Calculated properties

SiC in F-43m, As on Si's site at the coherent twin boundary on (111), a rotation twin, charge +1; DFT (r2SCAN); Q_Bader(As), site nearest the fault plane: 1.36 e; nearest-neighbour distance of As at the site closest to the fault plane: 1.929 Å; arsenic Bader net charge away from the fault (bulk-like site): 1.38 e; shortest interatomic distance to As at a site far from the fault: 1.928 Å
the aqueous conversion of [Sc(NH2OH)(H2O)6]³⁺ (capped octahedral, singlet, ligand bound by 1 O on N, protonated at amine N) to [Sc(NH2OH)(H2O)5]³⁺ (octahedral, singlet, ligand bound by 1 O on N, protonated at amine N), balanced by liquid water; ligand, in any protonation state: hydroxylamine; PBE0-D3(BJ)/SMD//B3LYP-D4 with no outer waters (remark: not checked against measurements); standard Gibbs free energy change at 25 °C: -5.1 kJ/mol